Q: What does GFN1-xTB (tight binding) give for GeSi₃ (space group Cmme)?
A: The V/N is 23.6 A^3/atom.

Task: estimate the r2SCAN+SOC result for TaWMo₂Ge₄Si₄ (space group Imm2) (remark: doubtful: it includes the strain energy of another functional's geometry).
Answer: formation energy per atom -0.19 eV atom⁻¹

Task: estimate the vdW-DF3-opt2 result for ZnInGa (space group P4/nmm).
Answer: DOS near EF (about ±0.4 eV) 0.409 states/eV per atom

Task: estimate the PBEsol result for Mo₂GeSi₃ (space group P4mm).
Answer: formation energy per atom -0.50 eV atom⁻¹

Task: estimate the r2SCAN result for the (112̄0) face of Mg₂Ti₄CN (space group P3̄m1) (film 6.1 angstroms in thickness).
Answer: surface energy γ 2.07 J/m²

Task: estimate the r2SCAN+D3(BJ) result for Pd₄Au₃Al (space group I4/mmm).
Answer: DOS near EF (about ±0.2 eV) 0.191 states/eV per atom

Task: estimate the HSE06 result for the (100) face of In₃Al₂AsSb₄ (space group C2) (film 5.0 angstroms in thickness).
Answer: computed Eg (direct) 1.406 eV

Q: What does OFR2 give for a neutral platinum vacancy (VPt) (4-fold site) in Y₂Pt₃PdGe₄ (space group P4̄m2) (30-atom supercell, elemental reference states) (remark: doubtful: it includes the strain energy of another functional's geometry)?
A: The ΔEf is 1.83 eV.

Q: What does mBEEF give for a sulfur-on-selenium substitution (SSe) (site 5 of 8) in TaSn₂PtSe₈ (space group P3m1) (1 out of 32)?
A: The DOS near EF (about ±0.4 eV) is 0.187 states/eV per atom.

Task: estimate the r2SCAN result for a neutral manganese vacancy (VMn) in MnCo₃Se₄ (space group P4̄3m) (32-atom supercell, elemental reference states).
Answer: ΔEf 1.05 eV

Task: estimate the HSE06 result for InGaAl₂B₂As₆ (space group Pm).
Answer: V/N 20.3 A^3/atom

Task: estimate the HSE06 result for a neutral Zn-on-Mg antisite in MgCdZn2O4 (space group P-42m) (32-atom cell, from the pure elements) (remark: doubtful: it includes the strain energy of another functional's geometry).
Answer: ΔEf 2.41 eV

Q: What does r2SCAN give for Zr₂Pt₂GeSi (space group R3m)?
A: The V/N is 19.3 A^3/atom.

Task: estimate the rev-vdW-DF2 result for CsCl-type CaHg.
Answer: DOS near EF (about ±0.2 eV) 0.608 states/eV per atom and average band velocity magnitude at EF 7.540 10⁵ m/s

Task: estimate the r2SCAN result for the (100) surface of Zr2Ni2Sn (space group P42/mnm) (14.0 Å film).
Answer: WF 3.62 eV

Task: estimate the SOGGA result for the (100) face of Sr₂ZnPAs (space group P2₁/m) (film 14.1 angstroms in thickness).
Answer: computed band-gap energy 0.39 eV

Task: estimate the BLYP result for the (100) face of YPt₂Si (space group Pnma) (film 3.6 angstroms in thickness).
Answer: WF 3.46 eV

Task: estimate the rVV10 result for a neutral Mo vacancy (site 1 of 2) in WMo2VTe8 (space group P3m1) (36-atom cell).
Answer: computed highest occupied to lowest unoccupied eigenvalue gap 0.000 eV

Task: estimate the MS0 result for the (100) face of AgCuAl₂Se₄ (space group I4̄2m) (film 14.0 angstroms in thickness) (remark: doubtful: it includes the strain energy of another functional's geometry).
Answer: surface energy γ 0.94 J/m²

Task: estimate the MACE-MPA-0 (machine-learned potential) result for YCoSb₂ (space group P4/nmm).
Answer: V/N 22.3 A^3/atom

Q: What does PBEsol give for a hafnium-on-indium substitution (HfIn) (site 2 of 3) in ZnIn₃AsSe₄ (space group P1) (1 out of 12) (remark: doubtful: the moment doesn't fit the electron count, so bands are partly filled on this k-mesh)?
A: The total spin magnetic moment of the cell is 0.835 Bohr magnetons and the largest on-site spin moment is 0.223 Bohr magnetons.

Task: estimate the HSE06 result for the (101̄0) face of MgPdGa (space group P6̄2m) (film 21.3 angstroms in thickness).
Answer: DOS near EF (about ±0.2 eV) 0.280 states/eV per atom

Task: estimate the r2SCAN result for a neutral copper-on-indium antisite (CuIn) in Cu₂In (space group Cmcm) (36-atom simulation cell).
Answer: average outward breathing displacement of the defect's nearest neighbours -0.085 Å and largest displacement of a host atom 0.350 Å

Q: What does r2SCAN give for the (110) surface of K2Pd3Se4 (space group Fmmm) (10.9 Å film)?
A: The surface energy γ is 0.79 J/m².

Q: What does OFR2 give for Ta₂Mo (space group P4/nmm) (remark: doubtful: it includes the strain energy of another functional's geometry)?
A: The formation energy per atom is -0.07 eV atom⁻¹.

Task: estimate the r2SCAN+SOC result for the (110) face of TaRh₂Al (space group P4/mmm) (film 4.1 angstroms in thickness).
Answer: WF 4.52 eV

Task: estimate the HSE06 result for a neutral chlorine vacancy (VCl) (next to 1 Mg and 2 Mn) in a sheet of Mg₂MnCl₆ (27-atom simulation cell).
Answer: geometric thickness (center to center of the outermost atoms) 2.838 Å, average outward breathing displacement of the defect's nearest neighbours -0.047 Å and largest displacement of a host atom 0.151 Å

Q: What does PBEsol give for a neutral platinum vacancy (VPt) (8-fold site) in La₂Pt₆Pd₂P (space group Cm) (33-atom supercell, elemental reference states)?
A: The ΔEf is 2.15 eV.

Task: estimate the PBEsol result for Zr₄Au₄AlGa₃ (space group P4̄3m).
Answer: V/N 20.2 A^3/atom

Task: estimate the HSEsol result for an indium-on-silicon substitution (InSi) in RuNi₃Si₈ (space group Fmmm) (1 out of 16).
Answer: DOS near EF (about ±0.4 eV) 0.192 states/eV per atom

Q: What does PBEsol give for the (110) surface of Ti3TaRu2 (space group P4/mmm) (6.5 Å film)?
A: The DOS near EF (about ±0.2 eV) is 0.863 states/eV per atom.

Q: What does PBEsol give for PuCoAl (space group P6̄2m) (remark: doubtful)?
A: The unit-cell parameter a is 6.590 Å and the lattice parameter c is 3.942 Å.